- cobalt solute at the Σ11[1-10](332) symmetrical tilt grain boundary in face-centered cubic copper, one solute atom per 1.20 nm²: DFT-PBEsol (remark: the same calculation in r2SCAN missed its lab check) segregation energy from a substitutional site in bulk Cu (negative if bound) (most stable site) 0.01 eV